Calculated properties

Task: estimate the HSE06 hybrid DFT result for a substitutional silicon impurity at the gallium site neighboring a substitutional tellurium impurity at the phosphorus site ($\mathrm{Si_{Ga}}$–$\mathrm{Te_{P}}$) in zinc-blende GaP (F-43m, #216) (remark: shallow levels aren't counted).
Answer: highest stable charge 2 e and lowest stable charge 0 e

Q: What does r2SCAN with HSE06 band edges give for a silicon interstitial ($\mathrm{Si_{i}}$) in YSi$_3$N$_5$ (P2$_1$2$_1$2$_1$, #19)?
A: The zero phonon line (electron capture at charge +2) is 2.63 eV, the relaxation energy (electron capture at charge +2) is 0.93 eV, the mean phonon energy (electron capture at charge +2) is 67 meV, the lower bound on the Huang Rhys factor (electron capture at charge +2) is 13.8, the classical barrier to nonradiative capture (electron capture at charge +2) is 0.78 eV and the emission peak if radiative (electron capture at charge +2) is 1.70 eV.

Task: estimate the r2SCAN meta-GGA result for the (0001) facet of Y$_8$GeP$_3$S$_4$ (R-3m, #166) (half a plane of S termination above 4 Y).
Answer: mean surface energy 1.33 J/m² and mean tensile surface stress averaged over directions -0.3 N/m

Task: estimate the HSE06 hybrid DFT result for C on Al's site next to La on Al's site in alpha-Al2O3 (R-3c) (remark: C_Al–La_Al(-5) can rearrange into a lower defect; C_Al–La_Al(-5) has rearranged away from the named sites; the host may rearrange around C_Al–La_Al(-5); C_Al–La_Al(-5) may not be converged; the host may rearrange around C_Al(-3)).
Answer: binding energy (positive if they attract) (C_Al(-3) + La_Al(0) + 2 e⁻ → C_Al–La_Al(-5)) 3.89 eV

Q: What does r2SCAN with HSE06 band edges give for a vacancy on the sulfur sublattice ($\mathrm{V_{S}}$) in IrPS (P2$_1$3, #198)?
A: The zero phonon line (electron capture at charge +1) is 1.75 eV, the relaxation energy (electron capture at charge +1) is 0.26 eV, the mean phonon energy (electron capture at charge +1) is 27 meV, the lower bound on the Huang Rhys factor (electron capture at charge +1) is 9.8, the classical barrier to nonradiative capture (electron capture at charge +1) is 2.10 eV and the emission peak if radiative (electron capture at charge +1) is 1.49 eV.

Q: What does r2SCAN meta-GGA give for the (10-4) facet of Ca$_2$B$_2$O$_5$ (P2$_1$/c, #14) (O termination above 2 O, from the bulk band edges)?
A: The electron affinity is 0.81 eV.

Task: estimate the r2SCAN with HSE06 band edges result for a substitutional manganese impurity at the zinc site ($\mathrm{Mn_{Zn}}$) in InZn$_3$AgS$_5$ (P1, #1) (1a (0.5, 0.94, 0.79)).
Answer: transition level above valence band (+1/0) 0.35 eV and transition level below conduction band (+1/0) 2.06 eV

Q: What does r2SCAN with HSE06 band edges give for a vacancy on the nitrogen sublattice ($\mathrm{V_{N}}$) in Mg$_3$CaSiN$_4$ (I4$_1$/a, #88) (16f (0.1, 0.42, 0.45)) (remark: further charges may be stable)?
A: The unpaired electrons (charge +3) is 0.00, the unpaired electrons (charge +2) is 1, the unpaired electrons (charge +1) is 0.00 and the unpaired electrons (charge 0) is 1.